First-principles data

Task: estimate the DFT (r2SCAN) result for Fe₃Pt₂Ni in C2/m, no. 12 (at 9 GPa).
Answer: N(E) within ~0.2 eV of EF 0.525 states/eV per atom, DOS spin polarization near EF -52.42 % and largest on-site spin moment 3.012 μ_B